Simulation summary

H at an interstitial site in amorphous In-Si-Zn oxide (In:Si:Zn = 3:1:2 at. ratio), average for O sites with 4 In nearest neighbors by r2SCAN (remark: a learned potential made the glass; not checked against measurements) => energy relative to the average O site (charge +1) 0.04 eV
interstitial H in amorphous In-Si-O with an In/Si atomic ratio of 5/1, average for O sites with 4 In nearest neighbors by r2SCAN (remark: a learned potential made the glass; not checked against measurements) => energy relative to the average O site (charge +1) 0.01 eV